Simulation summary

o-HfO2 (Pca2_1, no. 29), H_{i}–Ta_{Hf} pair, charge -1, spin 1/2, about C1 symmetry, nucleus: O with 2 Hf at 2.05 to 2.11 Å, 1 Ta at 2.06 Å and 1 H at 2.28 Å, 2.06 Å from the atom with the most spin by r²SCAN on HSE06 geometries (remark: the electron may be partly the host's own) -> ¹⁷O nuclear quadrupole coupling e²Qq/h 2.64 MHz, local spin population from Voronoi analysis 0.054 electrons
monoclinic ZrO2 (P2_1/c, no. 14), Cl_{O}–Ca_{Zr} pair, charge 0, spin 1/2, on the O site with 3 Zr at a mean 2.09 Å, about C1 symmetry, nucleus: O with 3 Zr at 2.06 to 2.18 Å, 2.44 Å from the atom with the most spin by HSE06 (remark: this charge is never the stable one; the sign means little, as η is near 1) -> ¹⁷O nuclear quadrupole coupling e²Qq/h -1.43 MHz, asymmetry parameter η 0.93
theta-Al2O3 (C2/m, no. 12), V_{Al}–Mg_{Al} pair, charge -1, spin 3/2, on the Al site with 4 O at a mean 1.77 Å and the Al site with 6 O at a mean 1.93 Å, about Cs symmetry, nucleus: O with 3 Al at 1.93 to 1.97 Å, 8.94 Å from the atom with the most spin by r²SCAN on HSE06 geometries (remark: the ground state is unsure) -> ¹⁷O nuclear quadrupole coupling e²Qq/h -12.5 MHz, local spin population from Voronoi analysis 0.739 electrons